V_O near the interface of SiO2 on Si0.75Ge0.25(001), Si0.75Ge0.25 lattice-matched in plane to Si, 5.7 Å into the amorphous SiO2 from interface 1, total charge 0, reaction: Si-Si + HCl → Si-Cl + H-Si
functional: r2SCAN+rVV10
remark: one path at one site in one model; an end point may not be fully relaxed; may include a change elsewhere in the stack; more than one step, with one saddle converged; not checked against measurements
apparent reaction barrier measured from the isolated neutral site and gaseous HCl: 1.10 eV